rutile GeO2 (P42/mnm), Ni on Ge's site, net spin 1 μB at charge -1 and 2 μB at charge -2
functional: HSE06 hybrid DFT
remark: such values missed their lab check
PL band width W(0 K) for hole capture by the -2 state: 0.63 eV

clean (-111) face of HfO2 in the monoclinic phase, I atom (in I3Ti; bonded to Ti, and to Hf of the surface) of reacted TiI4 (split into I3Ti (on Hf and O) and I (on Hf)), coverage 0.76 per nm²
functional: HSE06 ΔSCF on r2SCAN+rVV10 geometries
remark: its lab check passed, but had no case like this; other products may be lower
I 3d5/2 BE (vs. E_vac of the adsorbate-free surface, one-point calibration to experiment): 624.84 eV

gas-phase reaction FeCp2 + HF → FeCpF + CpH
functional: transition-state theory on ωB97M(2)//PBE0-D3(BJ)
remark: not checked against measurements; far from the other functionals; the products need a change of spin; the barrier from the reactants' complex may be much higher
base-10 logarithm of the per-molecule reaction rate in s⁻¹ at 200 °C and p(co-reactant) = 100 Pa: -28.0
base-10 logarithm of the per-molecule reaction rate in s⁻¹ at 300 °C and p(co-reactant) = 100 Pa: -22.2
base-10 logarithm of the per-molecule reaction rate in s⁻¹ at 400 °C and p(co-reactant) = 100 Pa: -18.2

amorphous In-Ga-Zn oxide (In:Ga:Zn = 3:1:1), O atom (bonded to 2 In and 2 Ga; 2.50 Å from the defect) at an O vacancy with one H 2.1 Å away (charge -1; as H on metal; the missing O was bonded to 1 In and 3 Zn; the metals nearest to the vacant site are Zn at 1.6 Å, Zn at 1.9 Å, In at 2.0 Å, Zn at 2.7 Å and Zn at 3.3 Å)
functional: r2SCAN meta-GGA
remark: not checked against measurements; a learned potential made the glass; it may ionize in a larger cell; metals trap two of the electrons, and in HSE06 such forms are almost never as stable as charge +1; without the cell's charged background, about 0.2 eV higher per unit of positive charge; with the core hole its sign may differ
O 1s binding energy shift without final-state effects, relative to the O average in the defect-free film: 0.30 eV
initial-state ΔBE(O 1s) vs. the same atom without the defect: -0.34 eV

clean c-TaN(100) with a distorted structure, surface N atom (bonded to 4 Ta, and to Hf of the adsorbate; 0.2 Å above the adsorbate-free surface's top heavy atom) beside intact adsorbed Hf(NEtMe)4, coverage 0.65 per nm²
functional: PBEsol ΔSCF on r2SCAN+rVV10 geometries
remark: its lab check passed, but had no case like this; the thin slab distorts; the surface is metastable, as it has a lower form; the slab is probably too thin, so it may be 0.4 eV off
N 1s core-level binding energy relative to EF (calibrated against one experimental peak): 398.03 eV
ΔEB(N 1s) relative to the substrate line: -0.61 eV

tetragonal TaP (tantalum phosphide) (I41md), free-standing 0.57 nm thick (001) film, 4 atomic layers, unlike faces with the top one Ta-terminated, with 9 Cl atoms/nm² adsorbed in an ordered layer on the top face
functional: RPBE on rescaled r2SCAN geometries
N(EF) per atom of the conductor: 0.611 states/(eV atom)

4-atom Mg cluster on clean beta-phase Si3N4(0001), lowest flat-lying form
functional: r2SCAN+rVV10
remark: the surface is metastable, as it has a lower form
minimum Mg–Mg distance within the cluster: 3.46 Å
shortest adsorbate–N(surface) distance: 2.08 Å
Bader charge transfer from the cluster to the support (positive when the cluster loses electrons): 6.67 e
net Hirshfeld spin moment of the cluster: 0.0 μB
energy to detach the cluster from the support with its shape held frozen (positive if bound): 13.25 eV

orthorhombic TiSi2 (titanium disilicide) (Fddd), point defect P_i, most stable site, P takes a site of Si and pushes that atom out, P next to 5 Ti and 9 Si, host Si displaced off the lattice sites
functional: r2SCAN meta-GGA
Bader charge on P: -1.16 e
P Bader volume: 17.6 Å^3

TaN(001)/a-Al2O3/TaN(001) stack with 4.8 extra O atoms per nm², O atom (bonded to 3 Al at 1.77 to 2.11 Å; 2.1 Å from the defect's centre; 3.4 Å into the amorphous Al2O3 from the electrode's outer plane) at an O vacancy (2.0 Å into the amorphous Al2O3 from the electrode's outer plane) in a stack
functional: r2SCAN ΔSCF
remark: atoms' shifts narrowly missed their lab check; one small model of the interface; the stack has a lower, rebuilt form; includes a wider rearrangement of the stack
O 1s core-level shift relative to the same atom in the defect-free structure: 0.46 eV

bare TiN(100), surface Ti atom (bonded to 5 N, and to N of the adsorbate; 0.1 Å below the adsorbate-free surface's top heavy atom) beside the adsorbed product of the step SiH2(NHtBu)2 → SiH2(NHtBu)* + NHtBu*, coverage 0.86 per nm²
functional: r2SCAN ΔSCF on r2SCAN+rVV10 geometries
remark: its lab check passed, but had no case like this; the program warned about the relaxation's electronic state; the product may have lower forms
ΔEB(Ti 2p3/2) relative to the substrate line: 0.00 eV
initial-state contribution to the Ti 2p3/2 core-level shift relative to the substrate peak: 0.09 eV
final-state contribution to the Ti 2p3/2 core-level shift relative to the substrate peak: -0.09 eV

cubic Mo (molybdenum) (Im-3m), cleavage through a sheet of Ti on Mo sites in the (100) plane, 2.52 Ti per nm² or 1 per 4 primitive cells of the plane, neutral cell, cut between atomic planes 1.58 Å apart
functional: r2SCAN meta-GGA
remark: this method missed its lab check; r2SCAN probably overstates the clean faces' magnetism
relaxed ΔW_sep per Ti atom (bulk-to-surface E_seg, negative if embrittling): -0.05 eV
relative change in relaxed cleavage energy compared with the pristine crystal: -0.3 %

reaction Ir(EtCp)(cod)* → Ir(cyclo[CCH2CH2CHCHCH2CH2CH])(EtCp)* + H* on Ir(211) precovered with 5.5 H per nm², 1.82 nm² cell, cod: 1,5-cyclooctadiene
functional: harmonic transition-state theory on rev-vdW-DF2
remark: this method missed its lab check on clean surfaces' barriers; an adsorbate's ring lies on the surface, and has nearly left its metal; the barrier may be far too high, as the path may not begin at the reactant's lowest pose; may be too fast, as any rise to the separated fragments isn't counted
log10 k_fwd (s⁻¹) at 200 °C: 6.9
log10 k_fwd (s⁻¹) at 300 °C: 8.0
log10 k_fwd (s⁻¹) at 400 °C: 8.8